{"formula": "TiIrZn2", "sg": "F-43m", "case": "Nb substituting for Ti, 1 in 8", "xc": "r2SCAN", "lattice parameter along the a axis [Å]": 6.122, "average distance from the dopant site to its 8 nearest neighbors [Å]": 2.683, "volumetric strain based on volume per atom [%]": 0.544}
{"formula": "Ca4CdHg3Ge4", "sg": "No. 121", "xc": "LDA", "remark": "doubtful: it includes the strain energy of another functional's geometry", "formation enthalpy [eV/atom]": -0.49}
{"formula": "CuPtSb", "sg": "No. 64", "xc": "PBEsol", "θ_D from the mean sound velocity [K]": 241.6}
{"formula": "AuCu3", "sg": "No. 194", "case": "neutral Cu antisite on the Au site, 24 atoms per supercell", "xc": "r²SCAN-L", "remark": "doubtful", "electronic DOS in a window of about ±0.4 eV centered on the Fermi energy [states/eV per atom]": 0.327}
{"formula": "Zr2Ti2VC5", "sg": "No. 166", "case": "B at the C position (next to 3 Ti and 3 Zr), 1-in-20 replacement", "xc": "PBEsol", "electronic DOS in a window of about ±0.4 eV centered on the Fermi energy [states/eV per atom]": 0.274}
{"formula": "Fe3Ga2", "case": "(10-11) film, about 8 Å thick, with Cu for the outermost Fe", "xc": "PBEsol", "electronic DOS in a window of about ±0.2 eV centered on the Fermi energy [states/eV per atom]": 0.739, "spin polarization near the Fermi level [%]": -31.10, "max. atomic spin moment m_s [μ_B]": 2.054}
{"formula": "IrAl2 (0 0 1) surface", "sg": "No. 63", "case": "thickness t = 23.1 Å", "xc": "r2SCAN", "electronic DOS in a window of about ±0.2 eV centered on the Fermi energy [states/eV per atom]": 0.241}
{"formula": "Ni3GaTe2", "sg": "No. 194", "xc": "r²SCAN+rVV10", "electronic DOS in a window of about ±0.4 eV centered on the Fermi energy [states/eV per atom]": 0.577}
{"formula": "ScRh3", "sg": "Pm-3m", "case": "(311) surface, 5.8 Å film", "xc": "HSE06", "electronic DOS in a window of about ±0.2 eV centered on the Fermi energy [states/eV per atom]": 0.610}
{"formula": "WFePd6", "sg": "P4/mmm", "case": "Mn substituting for Fe, 1 in 4", "xc": "r²SCAN+rVV10", "electronic DOS in a window of about ±0.4 eV centered on the Fermi energy [states/eV per atom]": 0.601, "spin polarization near the Fermi level [%]": -21.01, "net spin magnetisation per cell [μ_B]": 18.64, "max. atomic spin moment m_s [μ_B]": 4.389}
{"formula": "WNi4", "sg": "No. 87", "case": "Mo at the W position, 25% Mo doping", "xc": "LDA", "electronic DOS in a window of about ±0.4 eV centered on the Fermi energy [states/eV per atom]": 1.005}
{"formula": "Ba5Ga2Al3Sn", "sg": "No. 187", "xc": "PET-MAD-S 1.6 (machine-learned potential)", "formation enthalpy [eV/atom]": -0.56}
{"formula": "RbKZnGe", "sg": "No. 38", "xc": "MN15", "computed maximum bandgap in the neighbourhood of the Fermi energy [eV]": 1.846, "computed energy gap between occupied and unoccupied states [eV]": 1.846}
{"formula": "RbAgZnS2", "sg": "No. 67", "case": "neutral Zn-site vacancy, 40-atom supercell, referenced to the pure elements", "xc": "PBEsol", "formation enthalpy [eV]": 3.32}
{"formula": "BaCuSn (1 1 0) surface", "sg": "No. 12", "case": "thickness t = 16.6 Å", "xc": "optPBE-vdW", "electronic DOS in a window of about ±0.2 eV centered on the Fermi energy [states/eV per atom]": 0.536}
{"formula": "MnVSn2Se8", "sg": "No. 2", "xc": "r²SCAN+rVV10", "remark": "not the ground state", "formation enthalpy [eV/atom]": -0.55}
{"formula": "Si2CGe", "sg": "No. 8", "case": "neutral Si-site vacancy (site 3 of 8), 48 atoms per supercell", "xc": "r²SCAN+D3(BJ)+SOC", "electronic DOS in a window of about ±0.4 eV centered on the Fermi energy [states/eV per atom]": 0.159}
{"formula": "MoWMnAl", "sg": "No. 216", "xc": "r2SCAN", "net magnetization [μB per atom]": 0.94}
{"formula": "Cd2HgO3 (0 1 0) surface", "sg": "No. 44", "case": "thickness t = 21.7 Å", "xc": "LDA", "remark": "doubtful: the gap is so narrow that the bands may be crossed or inverted", "computed band-gap energy [eV]": 0.02}
{"formula": "ZrAg5", "sg": "P4/mmm", "case": "Mg substituting for Ag (site 3 of 3), 1 in 20", "xc": "PBEsol", "substitution energy [eV]": -0.23}
{"formula": "Sc3Pd7", "sg": "No. 2", "xc": "HISS", "electronic DOS in a window of about ±0.4 eV centered on the Fermi energy [states/eV per atom]": 0.246}
{"formula": "Sc3Au3ZnSn2", "sg": "No. 38", "xc": "vdW-DF3-opt2", "remark": "doubtful: it includes the strain energy of another functional's geometry", "formation enthalpy [eV/atom]": -0.69}
{"formula": "ZnInNO", "sg": "No. 26", "xc": "GW (G0W0@r²SCAN)", "computed band-gap energy [eV]": 0.72}
{"formula": "NaMn3O6", "sg": "No. 12", "xc": "SOGGA", "remark": "doubtful: it includes the strain energy of another functional's geometry", "formation enthalpy [eV/atom]": -1.78}